Simulation summary

Cu(111) loaded with 9.1 Cl per nm², starting from the bare surface, one impact of a neutral 15 eV Ar atom, θ_i = 0°, aim point 0.1 Å off the centre of the largest gap between the top atoms, impact parameters 0.09 Å to Cu (0.5 Å below the top) and 1.39 Å to Cu (2.5 Å below the top), T = 0 K, at the instant of maximum force on the projectile by r2SCAN molecular dynamics (remark: one trajectory, not a mean) => projectile force F_proj 42.7 eV/Å, d(projectile–nearest Cu) 1.49 Å, depth of the incident particle beneath the highest host atom (negative when above) -0.88 Å, instantaneous projectile kinetic energy 1.40 eV
β-Si3N4(0001) with 6.0 NH2 and 6.0 NH per nm², after adding 2.7 HCl per nm², one impact of a neutral 25 eV Ar atom, incident along the normal, on a line that passes 1.67 Å from Cl 1.9 Å above the top and 1.51 Å from H 0.5 Å above the top, slab at 0 K, at the moment of the greatest force on the projectile by r2SCAN molecular dynamics (remark: one trajectory, not a mean) => projectile force F_proj 12.7 eV/Å, d(projectile–nearest H) 1.82 Å, depth of the incident particle beneath the highest host atom (negative when above) 0.14 Å, instantaneous projectile kinetic energy 9.88 eV
(100) surface of silicon, initially bare with p(2×2) buckled dimers, after addition of 13.5 fluorine atoms per square nanometer, one impact of a neutral 5 eV H atom, normal incidence, aimed 0.1 Å from the highest Si atom, on a line passing 1.30 Å from F 0.8 Å above the top and 1.50 Å from F 0.6 Å above the top, slab at 0 K, at the moment of greatest force on the projectile by r2SCAN molecular dynamics (remark: one trajectory, not a mean) => projectile force F_proj 18.4 eV/Å, d(projectile–nearest Si) 1.11 Å, depth of the incident particle beneath the highest host atom (negative when above) -1.10 Å, instantaneous projectile kinetic energy 0.66 eV
clean Si0.5Ge0.5(100) p(2x2) slab with tilted dimers, one impact of a neutral 35 eV Ar atom, perpendicular impact, aimed 0.80 Å laterally from a surface Ge at the very top and 1.81 Å from a deeper Ge 1.5 Å beneath the top, 0 K slab, at the instant of greatest force on the projectile by r2SCAN molecular dynamics (remark: one trajectory, not a mean) => projectile force F_proj 55.2 eV/Å, d(projectile–nearest Ge) 1.49 Å, depth of the incident particle beneath the highest host atom (negative when above) -1.07 Å, instantaneous projectile kinetic energy 15.66 eV
clean MgO(100), one impact of a neutral 50 eV Ar atom, incident along the normal, on a line that passes 0.62 Å from O at the top and 1.48 Å from Mg at the top, slab at 0 K, at the moment of the greatest force on the projectile by r2SCAN molecular dynamics (remark: one trajectory, not a mean) => projectile force F_proj 31.2 eV/Å, d(projectile–nearest O) 1.45 Å, depth of the incident particle beneath the highest host atom (negative when above) -0.93 Å, instantaneous projectile kinetic energy 26.71 eV
amorphous SiO2 with fluorine, reconstructed, one impact of a neutral 50 eV Ar atom, impacting along the normal, in-plane distances 0.56 Å from F (1.4 Å below the top) and 0.92 Å from Si (2.3 Å below the top), at 0 K, when the force on the projectile peaks by r2SCAN molecular dynamics (remark: one trajectory, not a mean; a learned potential made the glass) => projectile force F_proj 42.6 eV/Å, d(projectile–nearest F) 1.41 Å, instantaneous projectile kinetic energy 26.55 eV
bare Ru(0001) slab, one impact of a neutral 50 eV Ar atom, θ_i = 0° from the normal, aim point 0.1 Å off the topmost Ru, impact parameter b = 0.10 Å (top Ru) and 1.48 Å (Ru, 2.0 Å deep), T_slab = 0 K, at peak projectile force F_max by r2SCAN molecular dynamics (remark: one trajectory, not a mean) => projectile force F_proj 142.1 eV/Å, d(projectile–nearest Ru) 1.31 Å, depth of the incident particle beneath the highest host atom (negative when above) -1.22 Å, instantaneous projectile kinetic energy 5.56 eV